adsorbed W cluster of size n = 2 on Mo(110), lowest form found, unreacted with the surface; RPBE (remark: the same calculation in r2SCAN+rVV10 missed its lab check); energy released per atom when isolated adatoms aggregate into the cluster (positive if exothermic): 0.23 eV; binding energy of one atom to the rest of the adsorbed cluster, relative to an isolated adatom (positive if bound): 0.45 eV; E_f/atom, referenced to the bulk metal: 1.34 eV; per-atom atomisation energy of the adsorbed cluster into gas-phase atoms, leaving the clean slab: 6.31 eV